DFT results

In2 Ni1 Y6(11-20) surface in P-62m, Y termination above 2 Y and, on the other side, 2 Y termination above NiIn₂ by r²SCAN -> mean surface energy 1.02 J/m², mean tensile surface stress averaged over directions 0.9 N/m
As1 In4 P3 in P-43m, C_P defect by r2SCAN+rVV10 with HSE06 band edges -> transition level above valence band (0/-1) 0.04 eV, transition level below conduction band (0/-1) 1.10 eV
Li1 Na3 O7 P2(001) surface in C222₁, a half-occupied layer of Na termination above O by r²SCAN -> filled surface states above valence top 0.11 eV, empty surface states below conduction bottom 0.30 eV, tensile surface stress averaged over directions 0.0 N/m
CaMgGe2O6 in C2/c, (010) surface, ending in 2 O over Ca by r²SCAN -> outer atoms move out from slab middle (O) -0.01 Å